Calculated properties

r2SCAN+rVV10 gives the polar Pca2₁ phase of Hf0.5Zr0.5O2 with 6.25 cat.% Y and compensating vacancies on 1.56% of O sites ((111) film at 0% biaxial strain, one quasi-random Hf15Zr15Y2O63 cell, uniform polarization reversal through the tetragonal structure) (remark: this method missed its lab check; real films switch at far lower fields) an intrinsic coercive field for forward switching, from the steepest slope of the energy path of 10.7 MV/cm and an intrinsic coercive field for backward switching, from the steepest slope of the energy path of 8.8 MV/cm.

r2SCAN+rVV10 predicts that the polar Pca2₁ phase of Hf0.5Zr0.5O2 with 6.25 cat.% Sc and compensating vacancies on 1.56% of O sites ((111) film at +2% biaxial strain, one quasi-random Hf15Zr15Sc2O63 cell, uniform polarization reversal with the polar and spacer layers swapping roles) (remark: this method missed its lab check; real films switch at far lower fields) has an intrinsic coercive field for forward switching, from the steepest slope of the energy path of 8.2 MV/cm and an intrinsic coercive field for backward switching, from the steepest slope of the energy path of 8.4 MV/cm.

DFT (PBEsol) gives the polar o-phase of ZrO2 (Pca2₁) ((111) film at +3% biaxial strain, uniform polarization reversal with oxygen crossing the cation planes, through Pbcm) (remark: the same calculation in r2SCAN+rVV10 missed its lab check; real films switch at far lower fields) an intrinsic coercive field for forward switching, from the steepest slope of the energy path of 15.3 MV/cm and an intrinsic coercive field for backward switching, from the steepest slope of the energy path of 15.3 MV/cm.

r2SCAN+rVV10 gives wurtzite AlN alloyed with Zn and V at 25% and 12.5% of the cation sites, respectively (stress-free, one quasi-random Al30Zn12V6N48 cell, uniform polarization reversal through the layered hexagonal structure) (remark: this method missed its lab check; real films switch at far lower fields) an intrinsic coercive field for forward switching, from the steepest slope of the energy path of 22.8 MV/cm and an intrinsic coercive field for backward switching, from the steepest slope of the energy path of 22.9 MV/cm.

r2SCAN+rVV10 predicts that wurtzite-structure AlN with 66.7% of its cation sites occupied by Ga (stress-free, one quasi-random Ga32Al16N48 cell, uniform polarization reversal through the layered hexagonal structure) (remark: this method missed its lab check; real films switch at far lower fields) has an intrinsic coercive field for forward switching, from the steepest slope of the energy path of 43.3 MV/cm and an intrinsic coercive field for backward switching, from the steepest slope of the energy path of 43.2 MV/cm.

r2SCAN meta-GGA predicts that the polar Pca2₁ phase of HfO2 with 3.12 cat.% Ba and compensating vacancies on 1.56% of O sites ((001) film at -2% biaxial strain, one quasi-random Hf31BaO63 cell, uniform polarization reversal with the polar and spacer layers swapping roles) (remark: the same calculation in r2SCAN+rVV10 missed its lab check; real films switch at far lower fields) has an intrinsic coercive field for forward switching, from the steepest slope of the energy path of 17.5 MV/cm and an intrinsic coercive field for backward switching, from the steepest slope of the energy path of 15.2 MV/cm.

r2SCAN meta-GGA gives the polar Pca2₁ phase of ZrO2 with 3.12 cat.% Sr and compensating vacancies on 1.56% of O sites ((001) film at +1% biaxial strain, one quasi-random Zr31SrO63 cell, uniform polarization reversal with oxygen crossing the cation planes, through Pbcm) (remark: the same calculation in r2SCAN+rVV10 missed its lab check; real films switch at far lower fields) an intrinsic coercive field for forward switching, from the steepest slope of the energy path of 15.3 MV/cm and an intrinsic coercive field for backward switching, from the steepest slope of the energy path of 15.2 MV/cm.

r2SCAN meta-GGA predicts that polar orthorhombic (Pca21) Hf0.5Zr0.5O2 with Mg on 3.12% of the cation sites and compensating vacancies on 1.56% of the O sites ((001) film at -2% biaxial strain, one quasi-random Zr16Hf15MgO63 cell, uniform polarization reversal with oxygen crossing the cation planes, through Pbcm) (remark: the same calculation in r2SCAN+rVV10 missed its lab check; real films switch at far lower fields) has an intrinsic coercive field for forward switching, from the steepest slope of the energy path of 17.9 MV/cm and an intrinsic coercive field for backward switching, from the steepest slope of the energy path of 18.3 MV/cm.

DFT (PBEsol) gives Ti-alloyed polar Pca2₁ ZrO2 with Ti on 6.25% of cation sites ((111) film at +2% biaxial strain, one quasi-random Zr30Ti2O64 cell, uniform polarization reversal with oxygen crossing the cation planes, through Pbcm) (remark: the same calculation in r2SCAN+rVV10 missed its lab check; real films switch at far lower fields) an intrinsic coercive field for forward switching, from the steepest slope of the energy path of 13.4 MV/cm and an intrinsic coercive field for backward switching, from the steepest slope of the energy path of 14.3 MV/cm.

r2SCAN meta-GGA predicts that polar orthorhombic (Pca21) Hf0.5Zr0.5O2 ((001) film at -2% biaxial strain, one quasi-random Hf16Zr16O64 cell, uniform polarization reversal with oxygen crossing the cation planes, through Pbcm) (remark: the same calculation in r2SCAN+rVV10 missed its lab check; real films switch at far lower fields) has an intrinsic coercive field for forward switching, from the steepest slope of the energy path of 16.4 MV/cm and an intrinsic coercive field for backward switching, from the steepest slope of the energy path of 16.4 MV/cm.

DFT-LDA predicts that wurtzite AlN alloyed with Mg and Hf at 16.7% and 16.7% of the cation sites, respectively (stress-free, one quasi-random Al32Mg8Hf8N48 cell, uniform polarization reversal through the layered hexagonal structure) (remark: the same calculation in r2SCAN+rVV10 missed its lab check; real films switch at far lower fields) has an intrinsic coercive field for forward switching, from the steepest slope of the energy path of 11.6 MV/cm and an intrinsic coercive field for backward switching, from the steepest slope of the energy path of 11.3 MV/cm.

DFT (PBEsol) predicts that the polar Pca2₁ phase of ZrO2 with 3.12 cat.% Pb and compensating vacancies on 1.56% of O sites (stress-free, one quasi-random Zr31PbO63 cell, uniform polarization reversal with oxygen crossing the cation planes, through Pbcm) (remark: the same calculation in r2SCAN+rVV10 missed its lab check; real films switch at far lower fields) has an intrinsic coercive field for forward switching, from the steepest slope of the energy path of 13.9 MV/cm and an intrinsic coercive field for backward switching, from the steepest slope of the energy path of 13.9 MV/cm.

r2SCAN+rVV10 predicts that the polar Pca2₁ phase of ZrO2 with 6.25 cat.% Sc and compensating vacancies on 1.56% of O sites ((111) film at -3% biaxial strain, one quasi-random Zr30Sc2O63 cell, uniform polarization reversal through the tetragonal structure) (remark: this method missed its lab check; the path passes a structure below both polar states; real films switch at far lower fields) has an intrinsic coercive field for forward switching, from the steepest slope of the energy path of 7.3 MV/cm and an intrinsic coercive field for backward switching, from the steepest slope of the energy path of 9.5 MV/cm.

DFT-LDA gives the polar Pca2₁ phase of Hf0.5Zr0.5O2 with 6.25 cat.% La and compensating vacancies on 1.56% of O sites ((001) film at +1% biaxial strain, one quasi-random Hf15Zr15La2O63 cell, uniform polarization reversal with the polar and spacer layers swapping roles) (remark: the same calculation in r2SCAN+rVV10 missed its lab check; real films switch at far lower fields) an intrinsic coercive field for forward switching, from the steepest slope of the energy path of 13.1 MV/cm and an intrinsic coercive field for backward switching, from the steepest slope of the energy path of 12.2 MV/cm.

r2SCAN meta-GGA gives Al,Ce-codoped polar orthorhombic (Pca2_1) HfO2 with Al on 12.5% and Ce on 6.25% of the cation sites and compensating vacancies on 3.12% of the O sites (stress-free, one quasi-random Hf26Al4Ce2O62 cell, uniform polarization reversal with the polar and spacer layers swapping roles) (remark: the same calculation in r2SCAN+rVV10 missed its lab check; real films switch at far lower fields) an intrinsic coercive field for forward switching, from the steepest slope of the energy path of 7.0 MV/cm and an intrinsic coercive field for backward switching, from the steepest slope of the energy path of 3.8 MV/cm.

DFT (PBEsol) predicts that the polar Pca2₁ phase of ZrO2 with 6.25 cat.% Sb and compensating vacancies on 1.56% of O sites (stress-free, one quasi-random Zr30Sb2O63 cell, uniform polarization reversal through the tetragonal structure) (remark: the same calculation in r2SCAN+rVV10 missed its lab check; real films switch at far lower fields) has an intrinsic coercive field for forward switching, from the steepest slope of the energy path of 13.5 MV/cm and an intrinsic coercive field for backward switching, from the steepest slope of the energy path of 5.4 MV/cm.

r2SCAN meta-GGA predicts that Ge-alloyed polar Pca2₁ Hf0.5Zr0.5O2 with Ge on 9.38% of cation sites (stress-free, one quasi-random Zr15Hf14Ge3O64 cell, uniform polarization reversal with the polar and spacer layers swapping roles) (remark: the same calculation in r2SCAN+rVV10 missed its lab check; another path to the same state is lower; real films switch at far lower fields) has an intrinsic coercive field for forward switching, from the steepest slope of the energy path of 4.9 MV/cm and an intrinsic coercive field for backward switching, from the steepest slope of the energy path of 6.0 MV/cm.

DFT (PBEsol) gives w-Al0.75Sc0.25N with 12.5% O on the anion sublattice and 4.17% compensating vacancies on the cation sublattice (stress-free, one quasi-random Al34Sc12N42O6 cell, uniform polarization reversal through the layered hexagonal structure) (remark: the same calculation in r2SCAN+rVV10 missed its lab check; real films switch at far lower fields) an intrinsic coercive field for forward switching, from the steepest slope of the energy path of 14.9 MV/cm and an intrinsic coercive field for backward switching, from the steepest slope of the energy path of 12.2 MV/cm.

r2SCAN+rVV10 gives wurtzite AlN with Gd on 33.3% of the cation sites ((0001) film at 0% biaxial strain, one quasi-random Al32Gd16N48 cell, uniform polarization reversal through the layered hexagonal structure) (remark: this method missed its lab check; real films switch at far lower fields) an intrinsic coercive field for forward switching, from the steepest slope of the energy path of 33.8 MV/cm and an intrinsic coercive field for backward switching, from the steepest slope of the energy path of 34.2 MV/cm.

r2SCAN+rVV10 gives polar orthorhombic (Pca21) Hf0.5Zr0.5O2 with Ga on 3.12% of the cation sites and Ta on 3.12% of the cation sites (stress-free, one quasi-random Hf15Zr15GaTaO64 cell, uniform polarization reversal with oxygen crossing the cation planes, through Pbcm) (remark: this method missed its lab check; real films switch at far lower fields) an intrinsic coercive field for forward switching, from the steepest slope of the energy path of 14.4 MV/cm and an intrinsic coercive field for backward switching, from the steepest slope of the energy path of 14.2 MV/cm.

DFT-LDA gives wurtzite ZnO with Be on 33.3% of the cation sites (stress-free, one quasi-random Zn32Be16O48 cell, uniform polarization reversal through the layered hexagonal structure) (remark: the same calculation in r2SCAN+rVV10 missed its lab check; real films switch at far lower fields) an intrinsic coercive field for forward switching, from the steepest slope of the energy path of 29.7 MV/cm and an intrinsic coercive field for backward switching, from the steepest slope of the energy path of 30.4 MV/cm.

DFT (PBEsol) gives wurtzite GaN with B on 8.33% of the cation sites ((0001) film at -2% biaxial strain, one quasi-random Ga44B4N48 cell, uniform polarization reversal through the layered hexagonal structure) (remark: the same calculation in r2SCAN+rVV10 missed its lab check; real films switch at far lower fields) an intrinsic coercive field for forward switching, from the steepest slope of the energy path of 48.9 MV/cm and an intrinsic coercive field for backward switching, from the steepest slope of the energy path of 49.3 MV/cm.

DFT (PBEsol) gives wurtzite AlN with B on 25% of the cation sites, with the dopants filling adjacent basal planes in turn (stress-free, Al36B12N48 cell, uniform polarization reversal through the layered hexagonal structure) (remark: the same calculation in r2SCAN+rVV10 missed its lab check; real films switch at far lower fields) an intrinsic coercive field for forward switching, from the steepest slope of the energy path of 52.5 MV/cm and an intrinsic coercive field for backward switching, from the steepest slope of the energy path of 52.2 MV/cm.

r2SCAN+rVV10 gives W-doped polar orthorhombic (Pca2_1) HfO2 with W on 6.25% of the cation sites and compensating vacancies on 3.12% of the cation sites (stress-free, one quasi-random Hf29W2O64 cell, uniform polarization reversal with oxygen crossing the cation planes, through Pbcm) (remark: this method missed its lab check; real films switch at far lower fields) an intrinsic coercive field for forward switching, from the steepest slope of the energy path of 19.1 MV/cm and an intrinsic coercive field for backward switching, from the steepest slope of the energy path of 22.2 MV/cm.